Calculated properties

With r2SCAN meta-GGA, we obtain for the (210) surface plane of Sc₂B₃C in #51 a γ_surf of 2.55 J/m^2.
With r2SCAN meta-GGA, we obtain for the (111̄) surface plane of Ru₂Tm₅ in #15 a γ_surf of 1.27 J/m^2.
Calculations on the (010) surface plane of MgCuSi₃N₅ in #9 with r2SCAN+rVV10 yield a γ_surf of 1.85 J/m^2.
With r2SCAN meta-GGA, we obtain for the (302̄) surface plane of OsCo₂Ge₄Te₂ in #14 (without spin polarization) a γ_surf of 0.99 J/m^2.